Calculated properties

Crystal  Space group  System  Theory  Remark  Result
MgZnS2  No. 33  -  r2SCAN  -  Zn–S nearest-neighbor distance 2.34 angstrom; Mg–S nearest-neighbor distance 2.44 angstrom
Sr2SnSe3  No. 71  -  r²SCAN + SOC  -  Seebeck coefficient α at 900 K without doping -307 μV K⁻¹
AgRhTeO6  No. 163  -  r2SCAN  -  magnetic moment per atom 0.00 μB/atom
TaRu3  P-6m2  -  PBEsol + SOC  -  superconducting energy gap 0.62 meV; relative spread of the superconducting gap 44 %; London magnetic penetration depth 42 nm; SC coherence length (ξ) 97 nm; phonon-enhanced Sommerfeld coefficient 14 mJ/(K² mol of formula units); N(E_F) for both spins 0.87 per eV per atom
omeiite (OsAs2)  -  at 600 K  r2SCAN  -  lattice contribution to the thermal conductivity along a within one grain of size 100 nm 8.4 W/mK; κ_L along b in a single 100 nm grain 9.6 W/mK; phonon thermal conductivity in the c direction inside one 100 nm grain 10 W/mK
K2AuP  Cmcm  -  r²SCAN and r²SCAN+rVV10  -  highest infrared-active longitudinal optical mode frequency 322 cm⁻¹
CsSb2F7  C2/c  -  r2SCAN  -  ε_∞ 2.52; lattice contribution to the permittivity ε_latt 5.58; refraction index 1.59; birefringence Δn 0.061; sub-bandgap reflectance 0.052; optical polarizability 14.7 Å³ per formula unit
IrAsSe  No. 29  hole-type charge carriers  r²SCAN + SOC  -  Seebeck coefficient α for a doping density of 1e+18/cm³ at 600 K 723 μV K⁻¹; Seebeck coefficient α for a doping density of 1e+19/cm³ at 600 K 525 μV K⁻¹; Seebeck coefficient α for a doping density of 1e+20/cm³ at 600 K 330 μV K⁻¹; Seebeck coefficient α for a doping density of 1e+21/cm³ at 600 K 152 μV K⁻¹
MgZrPt2Sb2  I-42d  electrons  r²SCAN + SOC  The undoped crystal's own electrons and holes change the coefficient by 10 μV/K or more up to 10¹⁸ per cm³ at 600 K and up to 10¹⁹ at 900 K, and the second set's often at heavier doping and lower temperature too. Those values, of which some even have their sign reversed, hang on the gap, and on giving electrons and holes the same relaxation time. HSE06 gives these bands a gap of 0.46 eV  (PF/τ)_max (300 K) 7.2 ×10¹⁰ W/(m K² s); (PF/τ)_max (600 K) 23 ×10¹⁰ W/(m K² s); (PF/τ)_max (900 K) 37 ×10¹⁰ W/(m K² s)
monoclinic copper oxyselenite  -  -  r2SCAN  -  rms vibrational amplitude of copper along a single axis at T = 298 K 0.088 angstrom; rms vibrational amplitude of selenium along a single axis at T = 298 K 0.087 angstrom; rms vibrational amplitude of oxygen along a single axis at T = 298 K 0.102 angstrom
BaSrMgAs2  No. 36  -  r²SCAN and r²SCAN+rVV10  signs depend on the cell's orientation  Pockels tensor component r33 (electronic part) 0.24 pm/V; Pockels tensor component r23 (electronic part) 0.48 pm/V; Pockels tensor component r42 (electronic part) 0.46 pm/V; Pockels tensor component r13 (electronic part) 0.81 pm/V; Pockels tensor component r51 (electronic part) 0.82 pm/V
Mg2TeSe  No. 160  -  r²SCAN+rVV10  without LO-TO splitting  highest Γ-point phonon frequency 304 cm⁻¹
Cu3MoS4  No. 215  -  r2SCAN  -  phonon free energy at 50 K 37 meV per atom; phonon free energy at 100 K 33 meV per atom; phonon free energy at 200 K 15 meV per atom; phonon free energy at 298 K -13 meV per atom; phonon free energy at 600 K -141 meV per atom; phonon free energy at 1000 K -370 meV per atom
Y3ONS2  No. 12  at 300 K  r2SCAN  -  ω at 50% κ_ph accumulation (100 nm grains) 86 cm⁻¹; ω at 90% κ_ph accumulation (100 nm grains) 186 cm⁻¹
Cu2BeGeS4  No. 121  -  r²SCAN + SOC  The undoped crystal's own electrons and holes change the coefficient by 10 μV/K or more up to 10¹⁸ per cm³ at 600 K and up to 10¹⁹ at 900 K, and the second set's often at heavier doping and lower temperature too. Those values, of which some even have their sign reversed, hang on the gap, and on giving electrons and holes the same relaxation time. r2SCAN usually makes a gap too narrow. HSE06 gives these bands a gap of 1.53 eV  undoped Seebeck coefficient at 600 K in the density-of-states scattering model -383 μV K⁻¹; undoped Seebeck coefficient at 900 K in the density-of-states scattering model -287 μV K⁻¹
YCoAl2  No. 63  -  r2SCAN  -  free-carrier plasma frequency 3.7 eV; v_F,rms 0.35 ×10⁶ m/s; N(E_F) for both spins 0.75 per eV per atom; electron–phonon coupling constant λ 0.44; transport electron-phonon coupling constant 0.45; energy below which phonons contribute 50% of the transport coupling constant λ_tr 19 meV
HgCd5O6  No. 12  -  r²SCAN + SOC  The undoped crystal's own electrons and holes change the coefficient by 10 μV/K or more up to 10²¹ per cm³ at 300 K, up to 10²¹ at 600 K and up to 10²¹ at 900 K, and the second set's often at heavier doping and lower temperature too. Those values hang on the overlap, and on giving electrons and holes the same relaxation time. r2SCAN can close a real gap  intrinsic conductivity per unit relaxation time (σ/τ) along the best-conducting principal axis at T = 300 K 17 ×10¹⁸ per Ω m s; intrinsic conductivity per unit relaxation time (σ/τ) along the best-conducting principal axis at T = 600 K 22 ×10¹⁸ per Ω m s; intrinsic conductivity per unit relaxation time (σ/τ) along the best-conducting principal axis at T = 900 K 26 ×10¹⁸ per Ω m s; undoped conductivity-to-relaxation-time ratio in the second most conductive principal direction at 300 K 14 ×10¹⁸ per Ω m s; undoped conductivity-to-relaxation-time ratio in the second most conductive principal direction at 600 K 19 ×10¹⁸ per Ω m s; undoped conductivity-to-relaxation-time ratio in the second most conductive principal direction at 900 K 24 ×10¹⁸ per Ω m s
Ba2AgP  No. 166  -  r²SCAN+rVV10  -  c_v at 298 K 0.235 kJ/(kg K)
NdBi2O4I  No. 123  at 600 K  r2SCAN  -  κ_L along a 3.4 W/mK; lattice thermal conductivity along the b axis 3.4 W/mK; lattice thermal conductivity along the c axis 0.80 W/mK
SnSiF6  No. 15  -  r2SCAN  -  Fröhlich coupling constant α for electrons 5.84; hole Fröhlich coupling constant 10.6; averaged LO-phonon energy E_LO 42 meV
FeIn2TeSe3  No. 1  -  r²SCAN+rVV10  -  phonon free energy at 50 K 23 meV per atom; phonon free energy at 100 K 17 meV per atom; phonon free energy at 200 K -9 meV per atom; phonon free energy at 298 K -46 meV per atom; phonon free energy at 600 K -203 meV per atom; phonon free energy at 1000 K -472 meV per atom
zinc orthovanadate (Zn3V2O8)  No. 64  -  r2SCAN  -  a-axis thermal pressure coefficient at 300 K 4.3 MPa/K; thermal pressure slope ∂P_th/∂T along b at 300 K 3.5 MPa/K; ∂P_c/∂T at constant strain at 300 K 3.3 MPa/K
beta-SnF2  P212121  electrons  HSE06 + SOC  -  Seebeck coefficient α for a doping density of 1e+18/cm³ at 600 K -648 μV K⁻¹; Seebeck coefficient α for a doping density of 1e+19/cm³ at 600 K -450 μV K⁻¹; Seebeck coefficient α for a doping density of 1e+20/cm³ at 600 K -260 μV K⁻¹; Seebeck coefficient α for a doping density of 1e+21/cm³ at 600 K -110 μV K⁻¹
Y3AlC3  No. 51  -  r2SCAN  -  plasma frequency along the a axis 3.5 eV; plasma frequency along the b axis 3.8 eV; ω_p (E ∥ c) 2.3 eV